Computed values

[HSE] wurtzite GaN (space group P63mc), Mn on Ga's site next to O on N's site, charge 0, spin 5/2, about Cs symmetry: total spin population on the Ga atoms = 0.10 electrons, total spin population on the Mn atoms = 4.59 electrons, total spin population on the N atoms = 0.25 electrons, total spin population on the O atoms = 0.07 electrons
[rev-vdW-DF2] transition state for diffusion of N into the Si/Ti-terminated C54-TiSi2(131) surface, axes a < b < c, 1.4 N atoms/nm², between its most stable site up to 2.15 Å deep and that 2.15 to 4.3 Å deep: ν⊥(N) (lower of two modes perpendicular to the path, fixed host) = 400 cm⁻¹, ν⊥(N) (higher of two modes perpendicular to the path, fixed host) = 687 cm⁻¹
[rev-vdW-DF2//r²SCAN+rVV10] Pt(MeCp)Me3 adsorbed on Si(100)-(2×1), with one NH2 and one H on each dimer, and every NH2 on the same side of the row, non-dissociative adsorption, θ = 0.85 nm⁻² (remark: not checked against measurements): adsorption energy (negative if bound) = -0.59 eV
[HSE] luzonite Ga0.75Al0.25As (space group P-43m), Si-for-As substitution (Si_As), ordered structure, atoms exchanged with the bulk elements (remark: not checked against measurements): energy of defect formation with the Fermi level at the gap centre = 1.41 eV, stable charge state q at midgap EF = -1 e, defect formation energy ΔHD,q (q = 0, EF = EV) = 2.00 eV, defect formation energy ΔHD,q (q = -1, EF = EV) = 2.24 eV
[DD-PBE0 on r²SCAN geometries] interstitial Ca in amorphous ZrO2, q = +2 e, Fermi level in mid-gap, arithmetic mean over the global-minimum sites of the cells (remark: not checked against measurements; a learned potential made the glass): solution energy relative to an isolated Ca atom = -6.65 eV
[HSE06 ΔSCF on r²SCAN geometries] amorphous Ga2O3, Ga atom (neighbours O at 1.83, 1.84 and 1.92 Å; H at 1.60 Å; nearest metal Ga at 3.06 Å; 1.6 Å from the defect) at an O vacancy holding two H (charge +2; as one H on metal and a hydroxyl; the missing O was bonded to 3 Ga; nearest metals Ga at 1.9 Å, Ga at 2.3 Å, Ga at 2.5 Å, Ga at 2.7 Å and Ga at 2.9 Å) (remark: not checked against measurements; a learned potential made the glass; without the cell's charged background, about 0.2 eV higher per unit of positive charge): ΔEB(Ga 2p) with respect to the pristine-film Ga average = -0.37 eV
[r²SCAN ΔSCF on r²SCAN+rVV10 geometries] Ir(111), with a quarter layer of O in fcc hollows (2×2), C atom (bonded to 3 C and Ir) of intact adsorbed (1,5-cyclooctadiene)(ethylcyclopentadienyl)iridium, coverage 0.98 per nm² (remark: its lab check passed, but had no case like this): C 1s binding energy (referenced to the Fermi level, calibrated to one measured line) = 285.04 eV
[G0W0@ωB97X-D3(BJ)//ωB97X-D3(BJ)] gaseous TeOF4, name: tetrafluorooxotellurium: vertical ionization energy from occupied level 1 (counted from the HOMO, degenerate levels as one) = 13.1 eV